Calculated properties

Q: What does HSE06-D3(BJ)//r2SCAN+rVV10 give for the etch step HBr(g) → Br (on 1 In) + H (on 1 As) (HBr splitting its H-Br bond, starting over In and As) on bare In0.5Ga0.5As(110) slab (1.46 nm² surface cell) (remark: its k-points omit Γ, so the gap may be too wide; the alloy is an ordered stand-in)?
A: The calculated thin-slab energy gap before the reaction step, taking surface states into account is 1.97 eV, the pre-reaction highest occupied energy level of the slab with respect to vacuum is -5.53 eV, the E_LUMO − E_vac of the slab before reaction is -3.56 eV and the calculated E_g of the thin slab with adsorbed products, surface states included is 2.00 eV.

Q: What does HSE06-D3(BJ)//r2SCAN+rVV10 give for the etch step (*N)(*O)2Si(OH) + H2O(g) → (*N)(*O)Si(OH)2 + *OH (H2O breaking the Si-O back bond) on amorphous Si2N2O with 1.7 NH2, 3.4 OH and 3.4 NH per nm² (at the Si that starts bonded to O at 1.62, O at 1.63, O at 1.63 and N at 1.71 Å, whose 1.63 Å bond breaks, 1.18 nm² cell) (remark: one patch of a glass that a learned potential made; one site of one small amorphous model; the surface is metastable, as it has a lower form)?
A: The calculated thin-slab energy gap before the reaction step, taking surface states into account is 5.24 eV, the pre-reaction highest occupied energy level of the slab with respect to vacuum is -6.43 eV and the E_LUMO − E_vac of the slab before reaction is -1.19 eV.

Task: estimate the r2SCAN+rVV10 result for the etch step (*Si)2GeH2 → the surface without it + GeH2(g) (GeH2 leaving; once the site has reacted with 1 H2) on Si0.5Ge0.5(100)-(2×1), with one H on each dimer atom (at the Ge that starts bonded to H at 1.53, H at 1.54, Si at 2.39 and Si at 2.40 Å, whose 2.40 Å bond breaks, whose 2.39 Å bond breaks, 1.22 nm² cell) (remark: its k-points omit Γ, so the gap may be too wide; one random arrangement of the alloy).
Answer: calculated thin-slab energy gap before the reaction step, taking surface states into account 1.73 eV and calculated gap between the highest occupied and lowest unoccupied levels of the thin slab, surface states included, after the step and loss of any gaseous product 0.72 eV

Task: estimate the HSE06-D3(BJ)//r2SCAN+rVV10 result for the etch step SF4(g) → F (on 1 Sn) + SF3 (on 1 O) (SF4 breaking its S-F bond) on pristine (110) facet of rutile-phase SnO2 (1.29 nm² surface cell) (remark: sensitive to the slab's thickness).
Answer: calculated thin-slab energy gap before the reaction step, taking surface states into account 2.37 eV, pre-reaction highest occupied energy level of the slab with respect to vacuum -8.66 eV, E_LUMO − E_vac of the slab before reaction -6.29 eV and calculated E_g of the thin slab with adsorbed products, surface states included 2.41 eV